Computed values

compound	symmetry	system	theory	remark	result
thermal-mode ALD Ru on Ru(0001) (precursor: Ru(CH2C(CH3)C(CH3)CH2)(CO)₃, co-reactant: N₂H₄)	-	doses: 10 Pa for 2 s then 100 Pa for 10 s, with 5 s purges, dmbd: 2,3-dimethylbutadiene	a mean-field microkinetic model on RPBE//rev-vdW-DF2 (worse than guessing on published processes)	this model missed its lab check; the model has no sink for the precursor's carbon, so any that stays limits growth; self-limited growth, with solid C favoured	net Ru loading per cycle at T = 300 °C 0.26 atoms/nm²
Cu	Fm-3m	Si-S pair (Si on Cu's site and S on Cu's site), 108-site supercell	r²SCAN	this method missed its lab check on indium's pairs in Cu and Ag	binding energy of the lowest-energy configuration found (positive = attractive) 0.032 eV
7.6×10²⁰ cm⁻³ Sb-doped SiC (polytype 3C, F-43m, C-site dopant fraction 1.56%)	-	periodically repeated neutral dopants, lattice constants fixed at the undoped r2SCAN values, no SOC	r²SCAN	not checked against measurements	electron Fermi energy (EF − Ec) from the unperturbed host band structure at the same carrier concentration 0.421 eV; DOS at the Fermi level in the rigid-band approximation (undoped host, same electron density) 2.9e+21 per eV per cm³
loss of one H atom from adsorbed (CH₃)₃CNH₂ to the Mo(110) surface, leaving CH₃C(CH₂)(CH₃)NH₂* and H*, at a PF₃ precoverage of 3.6 per nm²	-	cell cross-section 1.12 nm^2	harmonic transition-state theory on rev-vdW-DF2	this method missed its lab check on clean surfaces' barriers; any barrier to entering the layer is left out; may be too fast, as any rise to the separated fragments isn't counted	log10 of the unblocked reaction probability per gas-surface encounter at 300 °C (no blocking by the layer) 0.0
cluster of 2 Ir atoms on the bare RuO₂(110) surface	-	energetically best mounded or standing shape	GGA-PBEsol	includes a change of the slab's own moment; the slab's magnetism may be an artefact	shortest Ir-Ir distance in the cluster 2.19 Å; d_min(O_surf) 1.96 Å; net atomic charge summed over the cluster, Bader method 0.49 e; Hirshfeld net spin population N↑ − N↓ of the cluster 1.2 μB; cluster adhesion energy referenced to the unrelaxed gas-phase cluster in its supported shape (positive means bound) 3.96 eV
gas-phase reaction GeMe3(OMe) → GeHMe3 + HCHO	-	-	ωB97M(2)//PBE0-D3(BJ)	not checked against measurements	enthalpy of reaction at 298 K 127.5 kJ mol⁻¹
amorphous In-Ga-Zn oxide (In:Ga:Zn = 2:1:3)	-	O atom (bonded to 2 In, 1 Ga and 1 Zn at 2.02 to 2.25 Å), defect-free, quenched sample 2	r²SCAN	such values missed their lab check; a learned potential made the glass	¹⁷O NMR quadrupolar coupling parameter C_Q -1.88 MHz; electric field gradient asymmetry parameter 0.18
adlayer of acac on Si-terminated IrSi(011) (axes b < a < c)	-	1.57 nm² cell, acac: acetylacetonate	rev-vdW-DF2	-	WF at 0.6 per nm² 4.73 eV; layer-averaged Bader charge of the adsorbates at a surface density of 0.6 nm⁻² -1.60 e; WF at 1.3 per nm² 4.55 eV; layer-averaged Bader charge of the adsorbates at a surface density of 1.3 nm⁻² -1.62 e; WF at 1.9 per nm² 3.75 eV; layer-averaged Bader charge of the adsorbates at a surface density of 1.9 nm⁻² -1.24 e
WOCl₃···SiH₃Cl product complex formed by gas-phase abstraction from WOCl₄ by SiH₃	-	multiplicity = 2	PBE0-D3(BJ)//ωB97X-D3(BJ)	not checked against measurements; strong spin-orbit coupling is left out	enthalpy change from the free reactants at 298 K -197.2 kJ mol⁻¹
vacuum-separated ZrO₂ (110) slab containing 8 cation planes and constructed from the tetragonal structure (space group P42/nmc)	-	indices for (a, b, c) = (3.6, 3.6, 5.2) Å, 2 H₂O(ads) per 26 Å² on each side	PBEsol on r2SCAN+rVV10 geometries	not checked against measurements	total energy referenced to the bulk monoclinic (P21/c) crystal and isolated H₂O molecules at T = 0 K 18.2 meV per cation; bulk energy of the parent phase with respect to monoclinic P21/c bulk 78.7 meV per cation
2×1-reconstructed Si(001) with rebonded SB steps, otherwise H-terminated	-	reaction C2H2(g) → C2H2* (addition to dangling bonds; one C atom bonds to each site) at two neighbouring rebonded atoms at a step's foot (bare Si and bare Si), periodic surface cell, 4.73 nm²	ωB97M-V//r2SCAN+rVV10	not checked against measurements	reaction energy from separated reactants to product -3.53 eV
As dangling bond (backed by two Ga and one As) near the interface of Al2O3 on As-terminated GaAs(001)	-	1.2 Å into the GaAs from interface 2, the lower As-terminated (001) face of GaAs against Al2O3, Fermi level at the VBM of GaAs, against H2 molecules	HSE	one site in one model; not checked against measurements	formation energy of the defect in charge state -1 relative to the same site passivated by hydrogen 0.15 eV
MoAl₁₂	Im3̄, #204	-	optB88-vdW//rev-vdW-DF2	-	E_f -0.14 eV per atom
the gas-phase ion-pair formation e⁻ + CHFClI → CFClI⁺ + H⁻ + e⁻	-	-	PBE0-D3(BJ)//ωB97X-D3(BJ)	not checked against measurements	minimum energy thermochemically required for the reaction at 0 K 11.22 eV
amorphous InGaZnO4 (cooled at 3 K/ps)	-	Zn atom (neighbours O at 1.87, 1.98, 2.02 and 2.43 Å; H at 1.70 Å; nearest metal Zn at 2.80 Å; 1.7 Å from the defect) at an O vacancy holding one H (charge 0; as H on metal; the missing O was bonded to 2 In, 1 Ga and 1 Zn; nearest metals In at 1.6 Å, Ga at 2.3 Å, Zn at 2.3 Å, In at 2.4 Å and Ga at 3.4 Å)	r²SCAN	not checked against measurements; a learned potential made the glass; it may ionize in a larger cell; the isotropic part lacks core polarization; this form is never the stable one in HSE06	a_iso(⁶⁷Zn) 23.1 MHz; smallest-magnitude principal value of the ⁶⁷Zn hyperfine tensor 20.7 MHz; zinc-67 principal hyperfine parameter A of intermediate magnitude 21.4 MHz; ⁶⁷Zn HFC tensor principal value of greatest magnitude 27.2 MHz
gaseous In(O2CH)3⁺	-	doublet, rearranged, cation of: tris(formato)indium	ωB97X-D3(BJ)	-	net atomic charge of indium in the Hirshfeld scheme 0.91 e; Hirshfeld spin on In 0.00
α-quartz SiO₂	P3₂21, #154	Sn_Si–V_O pair, total magnetic moment 1 μB for q = +1 and 0 μB for q = 0	HSE	one charge is never the lowest (negative U)	charge-state transition level (+/0) referenced to the VBM 1.81 eV; charge-state transition level (+/0) under the CBM 6.01 eV
gas-phase reaction PH2(tBu) → PH2 + tBu	-	-	a collision-limit estimate on r2SCAN-D4//PBE0-D3(BJ)	not checked against measurements	log10 of the upper limit to the high-pressure-limit rate constant (s⁻¹) at 200 °C -7.1; log10 of the upper limit to the high-pressure-limit rate constant (s⁻¹) at 300 °C -2.6; log10 of the upper limit to the high-pressure-limit rate constant (s⁻¹) at 400 °C 0.6
solid In(C11H24N3)3 (C11H24N3 has SMILES CCN(CC)C(=NC(C)C)[N-]C(C)C)	-	molecular solid, space group: C2/c, formula units per primitive cell: 2	rev-vdW-DF2	-	average In-N bond distance 2.292 Å; shortest H···H contact between neighboring molecules 2.06 Å; smallest intermolecular C–H separation 2.84 Å; shortest C···C contact between neighboring molecules 3.63 Å
[Ce(H₂O)₈]³⁺(aq) + C₆H₄O₂²⁻(aq) ⇌ [Ce(C₆H₄O₂)(H₂O)₇]⁺(aq) + H₂O	-	ligand, in any protonation state: catecholate	LC-ωPBE-D3(BJ)/SMD//B3LYP-D4 with no outer waters	the same calculation in ωB97M-V/SMD missed its lab check; the method's mean absolute error on like measurements is 8.8 log units	base-10 logarithm of the binding constant K at 25 °C 24.0
cluster of 2 W atoms on the bare AlN(101̄0) surface	-	minimum-energy configuration found, non-reacted with the surface	HSE06+D3(BJ)//r2SCAN+rVV10	the same calculation in r2SCAN+rVV10 missed its lab check	energy released per atom when isolated adatoms aggregate into the cluster (positive if exothermic) 1.39 eV; binding energy of one atom to the rest of the adsorbed cluster, relative to an isolated adatom (positive if bound) 2.78 eV; per-atom atomization energy of the supported cluster, to free atoms and the bare surface 4.78 eV
reaction Ir(EtCp)(cod)* + O* → Ir(cyclo[C(CHCH3)CHCHCHCH])(cod)* + OH* on Ir(111) precovered with 5.0 O per nm²	-	1.61 nm² cell, cod: 1,5-cyclooctadiene	RPBE//rev-vdW-DF2	-	activation energy relative to the separately adsorbed reactants 1.34 eV
perovskite SrZrO3 with 2 Ca for Sr in 8 formula units	-	one quasi-random cell, stress-free, space group P21/m, pseudocubic axes a ≤ b ≤ c	GGA-PBEsol	the same calculation in r2SCAN+rVV10 missed its lab check	soft TO mode frequency for E ∥ a 103 1/cm; wavenumber of the soft transverse optical phonon polarised along b 101 1/cm; soft phonon frequency for polarization along c 155 1/cm; soft-mode share of the a-axis lattice permittivity 0.37; soft-mode fraction of the ionic dielectric constant along b 0.11; soft-mode fraction of the ionic dielectric constant along c 0.12
substitutional I at the Si site 2.6 Å below the Si-terminated (011) surface of MnP-type RhSi	-	cell edges b₀ < a₀ < c₀	rev-vdW-DF2	this method missed its lab check on pure metals	E_f(I_Si) vs. HI(g) − 0.5 H₂(g) and solid Si 3.27 eV
amorphous Ga-Zn oxide (Ga:Zn = 1:2)	-	O atom (bonded to 1 Ga and 3 Zn at 1.83 to 2.07 Å), defect-free, quenched sample 1	HSE06 on r2SCAN geometries	such values missed their lab check; a learned potential made the glass	¹⁷O NMR quadrupolar coupling parameter C_Q 1.65 MHz
SiH₃N(CH₃)₂(ads) on Si-terminated WSi₂(112), tetragonal phase	-	-	r2SCAN+rVV10//rev-vdW-DF2	the same calculation in rev-vdW-DF2 missed its lab check on binding energies	harmonic-oscillator adsorption free energy at 10 Pa, 200 °C -0.02 eV; harmonic-oscillator adsorption free energy at 10 Pa, 300 °C 0.26 eV; harmonic-oscillator adsorption free energy at 10 Pa, 400 °C 0.53 eV
a-SiOCN containing 11 at.% H (Si₄₀O₄₀N₁₈C₁₀H₁₄ cell)	-	one CH4 molecule, lowest-energy site in one cell, centered 2.6 Å from the nearest atom of the pristine glass, shortest H–H contact 2.35 Å	rev-vdW-DF2 on r2SCAN+rVV10 geometries	not checked against measurements; the glass is a bond-switching model	incorporation energy E_inc (free-gas reference, negative means bound) -0.37 eV
benzene adsorbed on amorphous Si3N4 with 4.3 NH2 and 4.3 NH per nm²	-	molecular adsorption, coverage 0.86 nm⁻²	r2SCAN+rVV10	one small patch, and a learned potential made the glass; the surface is metastable, as it has a lower form	shortest adsorbate-surface C(ads)···H(surf) contact (non-bonded) 2.61 Å
carbon–thallium neutral-atom pair in isolation	-	zero of energy at infinitely separated atoms, lowest electronic state obtained	scalar-relativistic LDA	not checked against measurements; lacks spin-orbit coupling, which matters here	pair interaction energy at an interatomic distance of 0.8 Å 150.4 eV; pair interaction energy at an interatomic distance of 0.9 Å 91.30 eV; pair interaction energy at an interatomic distance of 1 Å 56.16 eV; pair interaction energy at an interatomic distance of 1.1 Å 34.42 eV; pair interaction energy at an interatomic distance of 1.2 Å 20.63 eV; pair interaction energy at an interatomic distance of 1.3 Å 11.78 eV
bixbyite In₂O₃	-	Auᵢ center	r2SCAN with HSE06 band edges	a lower state may be missing; spin-orbit coupling matters here, and is left out; less sure for a partly filled d or f shell; an unsure finite-size correction; the host's gap may be too narrow	charge-state transition level (3+/2+) referenced to the VBM 0.68 eV; charge-state transition level (3+/2+) under the CBM 1.92 eV
elementary step cyclo-CH(O)CHCHCHCH* → (Cp)* + O* over Rh(111)	-	-	harmonic transition-state theory on optB88-vdW//rev-vdW-DF2	the same calculation in rev-vdW-DF2 missed its lab check on barriers	log10 of the rate constant of the forward reaction in s⁻¹ at 200 °C 7.3; log10 of the rate constant of the forward reaction in s⁻¹ at 300 °C 8.3; log10 of the rate constant of the forward reaction in s⁻¹ at 400 °C 9.0; log₁₀(k_−1/s⁻¹), reverse step, per site with θ = 1 for each reacting adsorbate, T = 300 °C -0.6
gas-phase reaction As(OtBu)3 + NH3 → As(NH2)(OtBu)2 + tBuOH	-	-	ωB97M(2)//PBE0-D3(BJ)	not checked against measurements	enthalpy of reaction at 298 K 28.9 kJ mol⁻¹